Ir1 Mn1 Ti2 (P4/mmm, #123) by r2SCAN → elastic constant (C11) 374 GPa, elastic constant (C12) 166 GPa, elastic constant (C13) 134 GPa, elastic constant (C33) 413 GPa, elastic constant (C44) 106 GPa, elastic constant (C66) 150 GPa